Calculations on ZnLa4HgSe8 in I-4, #82 (biaxial ε∥ = -2%, (001) plane) with PET-OMat-S (machine-learned potential) yield an energy relative to the unstrained cell of 4.743 meV/atom and a mean in-plane stress, positive in tension of -1.196 GPa.
Calculations on a two-dimensional crystal of ordered W0.5Mo0.5S2 (+1.5% in-plane biaxial strain) with PBEsol yield an energy relative to the unstrained cell of 6.644 meV/atom and a mean in-plane stress, positive in tension of 2.540 N/m.
Calculations on a sheet of SnPtSe4 (+1% biaxial strain in its plane) with PBEsol yield an energy relative to the unstrained cell of 2.110 meV/atom and a mean in-plane stress, positive in tension of 0.844 N/m.
Calculations on ordered Mg0.5Zn0.5Te in P3m1, #156 (biaxial ε∥ = -2.4%, (0001) plane) with CHGNet 0.3.0 (machine-learned potential) yield an energy relative to the unstrained cell of 4.642 meV/atom and a mean in-plane stress, positive in tension of -0.911 GPa.
With PET-OMAD-S (machine-learned potential), we obtain for Hf3CN2 in P2/m (+3% biaxial strain in the (100) plane) an energy relative to the unstrained cell of 30.44 meV/atom and a mean in-plane stress, positive in tension of 13.43 GPa.
Calculations on InGa2AlSb4 in Pmm2, #25 (biaxial ε∥ = -1.5%, (100) plane) with SevenNet-0 (machine-learned potential) yield an energy relative to the unstrained cell of 2.708 meV/atom and a mean in-plane stress, positive in tension of -0.912 GPa.
With PET-OMAD-S (machine-learned potential), we obtain for Hf3Nb5C2N6 in Amm2, #38 (biaxial ε∥ = -1%, (001) plane) an energy relative to the unstrained cell of 3.590 meV/atom and a mean in-plane stress, positive in tension of -5.362 GPa.
Calculations on ferroelectric NaNO2 (biaxial ε∥ = -2.4%, (100) plane) with PBE+D4 yield an energy relative to the unstrained cell of 3.266 meV/atom and a mean in-plane stress, positive in tension of -1.623 GPa.
With PET-OMat-S (machine-learned potential), we obtain for NaCoZr2F11 in C2/m (+1% uniaxial strain along [010]) an energy relative to the unstrained cell of 0.549 meV/atom and a uniaxial stress, positive in tension of 1.182 GPa.
With PBEsol, we obtain for a two-dimensional crystal of BiScSeTe2 (uniaxially strained by +4.8% along a shortest lattice vector, transverse dimensions unchanged) an energy relative to the unstrained cell of 12.90 meV/atom and a uniaxial stress, positive in tension of 2.949 N/m.
With GFN1-xTB (tight binding), we obtain for ordered Ge0.75Si0.25 in P3m1, #156 (sheared by +6.75% between the [0001] and [11-20] axes) an energy relative to the unstrained cell of 9.387 meV/atom and a shear stress of 1.875 GPa.
With MACE-MPA-0 (machine-learned potential), we obtain for Co3PdGeSi3 in R3 (-3.6% uniaxial strain along [0001]) an energy relative to the unstrained cell of 12.97 meV/atom and a uniaxial stress, positive in tension of -9.885 GPa.
Calculations on WMo5 in P4/mmm, #123 (-2.4% uniaxial deformation along [001]) with EAM (force field) yield an energy relative to the unstrained cell of 10.78 meV/atom and a uniaxial stress, positive in tension of -9.022 GPa.
With PET-OMat-S (machine-learned potential), we obtain for GeSc2TeS3 in Imm2, #44 (biaxial ε∥ = +3.6%, (001) plane) an energy relative to the unstrained cell of 21.70 meV/atom and a mean in-plane stress, positive in tension of 3.892 GPa.
With MACE-MPA-0 (machine-learned potential), we obtain for Sr2ScNbO6 in Amm2 (+3% biaxial strain in the (010) plane, other dimensions held) an energy relative to the unstrained cell of 20.44 meV/atom and a mean in-plane stress, positive in tension of 7.073 GPa.
Calculations on MgCdZn2O4 in Pm, #6 (+1% uniaxial deformation along [001]) with MACE-MPA-0 (machine-learned potential) yield an energy relative to the unstrained cell of 0.398 meV/atom and a uniaxial stress, positive in tension of 0.963 GPa.
Calculations on B2 WMo in Pm-3m (-3% uniaxial strain along [111]) with PET-OMAD-S (machine-learned potential) yield an energy relative to the unstrained cell of 13.13 meV/atom and a uniaxial stress, positive in tension of -9.551 GPa.
Calculations on W2Se3S in Cm (+2.4% biaxial strain in the (001) plane) with GFN1-xTB (tight binding) yield an energy relative to the unstrained cell of 13.27 meV/atom and a mean in-plane stress, positive in tension of 4.668 GPa.
Calculations on In6As5N in P31m, #157 (biaxial ε∥ = +1.2%, (0001) plane) with LDA yield an energy relative to the unstrained cell of 3.054 meV/atom and a mean in-plane stress, positive in tension of 1.589 GPa.
With r²SCAN, we obtain for Li2NiMn3O8 in R-3m, #166 (biaxial ε∥ = +1%, (0001) plane) (remark: not the ground state; doubtful: it includes the strain energy of another functional's geometry) an energy relative to the unstrained cell of 5.638 meV/atom.
With PBE, we obtain for Si3Ge3N8 in Pm (-1.5% biaxial strain in the (001) plane) (remark: doubtful: it includes the strain energy of another functional's geometry) an energy relative to the unstrained cell of 13.79 meV/atom.
Calculations on Ti3Ta3C4Si2 in P3m1, #156 (biaxial ε∥ = +3%, (10-10) plane) with SevenNet-0 (machine-learned potential) yield an energy relative to the unstrained cell of 20.59 meV/atom and a mean in-plane stress, positive in tension of 8.679 GPa.
With PBEsol, we obtain for ordered HgSe0.8Te0.2 in I-4m2, #119 (+1% uniaxial deformation along [001]) an energy relative to the unstrained cell of 0.200 meV/atom and a uniaxial stress, positive in tension of 0.220 GPa.
With HSE06, we obtain for YGaN2 in P3m1, #156 (biaxial ε∥ = -1.2%, (0001) plane) (remark: doubtful: it includes the strain energy of another functional's geometry) an energy relative to the unstrained cell of 3.264 meV/atom.
Calculations on thiospinel CuTi2S4 ((001)-plane biaxial strain: +2%, cell clamped out of plane) with LDA yield an energy relative to the unstrained cell of 10.65 meV/atom and a mean in-plane stress, positive in tension of 4.735 GPa.
With CHGNet 0.3.0+D3(BJ) (machine-learned potential), we obtain for orthorhombic SiSe2 (biaxial ε∥ = +0.75%, (001) plane) an energy relative to the unstrained cell of 0.255 meV/atom and a mean in-plane stress, positive in tension of 0.208 GPa.
With PET-OMAD-S (machine-learned potential), we obtain for zinc-blende ZnSe in F-43m (-2.25% biaxial strain in the (110) plane, other dimensions held) an energy relative to the unstrained cell of 10.87 meV/atom and a mean in-plane stress, positive in tension of -3.627 GPa.
Calculations on CuSn4 in Ccce, #68 (biaxial ε∥ = -1%, (001) plane) with PBE yield an energy relative to the unstrained cell of 2.214 meV/atom and a mean in-plane stress, positive in tension of -1.041 GPa.
With GFN1-xTB (tight binding), we obtain for Ga8PAs6Sb in Pmm2, #25 (biaxial ε∥ = +1%, (001) plane) an energy relative to the unstrained cell of 1.176 meV/atom and a mean in-plane stress, positive in tension of 0.769 GPa.
Calculations on Fe2Co3Pt in Cmmm, #65 ((100)-plane biaxial strain: +1.6%, cell clamped out of plane) with PET-OMat-S (machine-learned potential) yield an energy relative to the unstrained cell of 8.245 meV/atom and a mean in-plane stress, positive in tension of 6.536 GPa.
Calculations on Ta2TiC3 in C2/m, #12 (-4.5% uniaxial deformation along [100]) with CHGNet 0.3.0 (machine-learned potential) yield an energy relative to the unstrained cell of 19.59 meV/atom and a uniaxial stress, positive in tension of -13.86 GPa.
Calculations on SnCO4 in Cc, #9 (biaxial ε∥ = -2%, (001) plane) with PET-MAD-S 1.6+D3(BJ) (machine-learned potential) yield an energy relative to the unstrained cell of 3.488 meV/atom and a mean in-plane stress, positive in tension of -2.385 GPa.